Computed values

rhombohedral LaTi₁₅O₂₄ (lanthanum titanium oxide) in R3̄, #148, u: 5.7, double counting: following, bands: pbesol, kelvin: 600 by PBEsol+DMFT at 600 K with U = 5.7 eV -> magnetic ions' share of the states at the poorer edge of the gap by DMFT, taken as 0 if there is no gap or a wide band sets it 89 %
rhombohedral Lu₂Co₁₅Ru₂ intermetallic in R3̄m, #166, u: 6.1, double counting: fixed, kelvin: 600 by PBEsol+DMFT at 600 K with U = 6.1 eV and a fixed double counting -> magnetic ions' share of the states at the poorer edge of the gap by DMFT, taken as 0 if there is no gap or a wide band sets it 0.00 %